When Pd3SrP2 (space group C2/m) is calculated with r2SCAN, the cell volume per atom is 17.4 A^3/atom.
When an AlLu3O6(11-23) slab (space group R-3) is calculated with PBEsol, the surface energy is 1.40 J/m².
We ran r²SCAN+U on IrFeO4 (space group Cmmm) and found that its maximum magnetic moment on an individual atom is 3.91 μ_B, its volume magnetization μ_0M is 0.00 T, its Fermi-level spin polarization magnitude is 0.00 % and its energy advantage of parallel spin alignment over the best alternative arrangement is -5 meV per magnetic atom.
When a CoSc2Ge2(20-1) slab (space group C2/m) is calculated with r2SCAN, the vacuum work function is 3.32 eV.
We ran r2SCAN on a NbTi2Si(101) slab (space group P42/n) and found that its vacuum work function is 3.94 eV.
When YRh3B2 (space group P6/mmm) is calculated with PBEsol+DMFT at 600 K with a fixed double counting, paramagnetic, the gap in the paramagnetic DMFT spectral function is 0.0 eV, the DMFT mass enhancement is 1.08, the DMFT-calculated electronic heat capacity coefficient per f.u. is 5.8 mJ/(mol K²), the equal-time local moment from DMFT is 1.247 μ_B and the long-time μ_loc (DMFT) is 0.05 μ_B.
We ran HSE06 on MgZn3Se4 (space group I-42m) and found that its net spin moment is 0.00 μB/atom.
When IrSrBa2 (space group Immm) is calculated with r2SCAN, the cell volume per atom is 46.8 A^3/atom.
When a GaNi3Ta2(10-10) slab (space group P63/mmc) is calculated with r2SCAN, the surface energy is 2.50 J/m².
When GaNi2Gd (space group Pmma) (double counting: fixed, bands: r2scan, kelvin: 600) is calculated with r²SCAN+DMFT at 600 K with a fixed double counting, paramagnetic, the gap in the paramagnetic DMFT spectral function is 0.0 eV and the DMFT mass enhancement is 1.18.
When Y13Co2 (space group P-1) is calculated with r2SCAN (remark: the magnetic order is undecided), the maximum magnetic moment on an individual atom is 0.12 μ_B, the volume magnetization μ_0M is 0.00 T, the Fermi-level spin polarization magnitude is 0.00 % and the energy advantage of parallel spin alignment over the best alternative arrangement is -1 meV per magnetic atom.
We ran r2SCAN on the (110) surface of Al2SiTe (space group I-42d) and found that its surface energy is 0.73 J/m².
When a CrSi2-type NbGe2(0001) slab is calculated with r2SCAN, the vacuum work function is 4.30 eV.
When Al2MgLi (space group F-43m) is calculated with r2SCAN, the heat of formation is -0.01 eV/atom.
We ran r2SCAN on Ni7MgLi6O16 (space group P-1) and found that its B_0 is 116 GPa.
We ran r2SCAN on NaGe3P3 (space group Pmc21) and found that its shear modulus is 20 GPa and its Young's modulus E is 50 GPa.
When Fe3Hf2Si (space group P63/mmc) is calculated with r²SCAN+rVV10, the maximum magnetic moment on an individual atom is 2.06 μ_B, the volume magnetization μ_0M is 0.61 T, the Fermi-level spin polarization magnitude is 13 % and the energy advantage of parallel spin alignment over the best alternative arrangement is 10 meV per magnetic atom.
When Co2VGa (space group Fm-3m) is calculated with r2SCAN, the calculated band gap is 0.00 eV.
We ran r2SCAN on a Cu3Au-type InPt3(221) slab and found that its vacuum work function is 4.78 eV.
When CaCd2As2 (space group P-3m1) is calculated with HSE06, the calculated band gap is 1.02 eV.
When AlRb2H5 (space group P4/mmm) is calculated with r2SCAN, the cell volume per atom is 17.4 A^3/atom.
We ran r2SCAN on the (231) surface of Ti5Pd4P4 (space group I4/m) and found that its surface energy is 1.63 J/m².
When Zr2HfSe6 (space group P-3m1) is calculated with r2SCAN, the cell volume per atom is 26.8 A^3/atom.
We ran r2SCAN on a Heusler AlTiCo2(210) slab (space group Fm-3m) and found that its surface energy is 2.89 J/m².
When a HgSbP(001) slab (space group C2) is calculated with r²SCAN+rVV10, the surface energy is 0.44 J/m².
We ran r²SCAN+rVV10 on the (001) surface of Hf2ZrN4 (space group Pnma) and found that its surface energy is 1.76 J/m².
We ran r2SCAN on Li2ZnGeO4 (space group Pc) and found that its crystal density is 4.16 g/cm³, its energy relative to competing phases is -35 meV per atom and its cohesive energy is 4.53 eV/atom.
We ran r²SCAN+U on the (110) surface of Sr2CrSbO6 (space group C2/m) and found that its surface energy is 1.40 J/m².
In experiments on CoSbS (phase not stated), the band gap is 0.69 eV (from high-temperature resistivity, resistivity Arrhenius fit). When CoSbS (space group P213) is calculated with HSE06, the calculated band gap is 1.40 eV.
We ran LAK on LiSi2P3 (space group Cmc21) and found that its heat of formation is -0.39 eV/atom.
We ran r2SCAN on VNbB4 (space group P6/mmm) and found that its cell volume per atom is 8.5 A^3/atom.
We ran r2SCAN on the (11-20) surface of Sc3CuGa2 (space group P-3m1) and found that its vacuum work function is 3.98 eV.